DFT results

Within DFT (r2SCAN), an O atom (bonded to 1 In, 1 Ga and 1 Zn; 3.76 Å from the defect) at interstitial H (charge -1; as H on metal; nearest metals In at 1.9 Å, In at 2.0 Å, Zn at 3.3 Å, Zn at 3.3 Å and Ga at 3.3 Å) in amorphous InGaZnO4 (remark: not checked against measurements; a learned potential made the glass; usually not the lowest form at this charge; without the cell's charged background, about 0.2 eV higher per unit of positive charge; with the core hole its sign may differ) is found to have an initial-state O 1s core-level binding energy shift relative to the O average in the defect-free film of -0.19 eV and an initial-state contribution to the O 1s binding energy shift, referenced to the same atom with no defect present of -0.01 eV.